Computed values

Compound; System; Functional; Remark; Result
BuPO3H2 adsorbed on hydroxylated anatase TiO2(001), with 4.7 terminal OH per nm²; coverage 0.78 per nm², intact; HSE06-D3//r²SCAN+rVV10; "not checked against measurements; the real surface's reconstruction is left out"; energy of adsorption, negative when adsorption is favorable -1.81 eV
monoclinic hafnium oxide; silicon–fluorine complex (Si_Hf–F_O), charge -1, on the O site with 4 Hf at 2.14 to 2.25 Å; r²SCAN; such values missed their lab check; "defect-induced change in the 1s binding energy of one oxygen atom 2.2 Å from the center of the defect (initial-state model, relative to the perfect crystal) 0.07 eV; initial-state O 1s core-level binding-energy shift relative to the perfect crystal (single atom 2.5 Å from the defect center, lower value of the 2 inequivalent sites at that distance) -0.78 eV; O 1s BE(defective) − BE(pristine), initial state only, single atom, higher-valued of 2 kinds of site at 2.5 Å from the defect centre -0.71 eV; defect-induced change in the 1s binding energy of one oxygen atom 2.6 Å from the center of the defect (initial-state model, relative to the perfect crystal) -0.07 eV; defect-induced change in the 1s binding energy of one oxygen atom 3.0 Å from the center of the defect (initial-state model, relative to the perfect crystal) 0.10 eV; defect-induced change in the 1s binding energy of one oxygen atom 3.1 Å from the center of the defect (initial-state model, relative to the perfect crystal) -0.07 eV"